Within PBE, InGa3Al4N8 (space group P1, triclinic) is found to have a mean separation ⟨d⟩ between indium and its 4 closest neighbors of 2.115 Å.
In3AlN4 (space group Pm, monoclinic) was studied in PBEsol, where its mean separation ⟨d⟩ between indium and its 4 closest neighbors equals 2.148 Å.
In2PAs (space group Pm, monoclinic) was studied in PBEsol, where its mean separation ⟨d⟩ between indium and its 4 closest neighbors equals 2.591 Å.
In3GaP2As2 (space group Pm, monoclinic) was studied in PBEsol, where its mean separation ⟨d⟩ between indium and its 4 closest neighbors equals 2.583 Å and its mean separation ⟨d⟩ between gallium and its 4 closest neighbors equals 2.435 Å.
Within PBEsol, In6SbAs4P (space group Cm, monoclinic) is found to have a mean separation ⟨d⟩ between indium and its 4 closest neighbors of 2.653 Å.
Al3InP2As2 (space group Pm, monoclinic) was studied in PBE, where its mean separation ⟨d⟩ between indium and its 4 closest neighbors equals 2.579 Å and its mean separation ⟨d⟩ between aluminum and its 4 closest neighbors equals 2.450 Å.
In3GaAl4N8 (space group P1, triclinic) was studied in PBE, where its mean separation ⟨d⟩ between indium and its 4 closest neighbors equals 2.143 Å.
Within LDA, In2Ga3AlSb6 (space group Pm, monoclinic) is found to have a mean separation ⟨d⟩ between indium and its 4 closest neighbors of 2.768 Å and a mean separation ⟨d⟩ between gallium and its 4 closest neighbors of 2.645 Å.